Calculated properties

1. cubic TiS2 (Fd-3m), -0.75% biaxial strain in the (110) plane: r2SCAN calculated band gap 0.00 eV; vs measured: unstrained TiS2 (1T, P-3m1): band gap 0.17 eV
2. HfPdZnSi2 (I-4m2): HSE06 calculated band gap 0.00 eV
3. orthorhombic yttrium lutetium zirconium phosphide (YLu3Zr2P6) (#38), under biaxial strain of +0.75% in the (010) plane: SOGGA calculated band gap 0.00 eV
4. Zr3Bi (P63/mmc): TPSS calculated band gap 0.00 eV; vs measured: Zr3Bi (phase not stated): band gap 0 eV (a metal, no gap)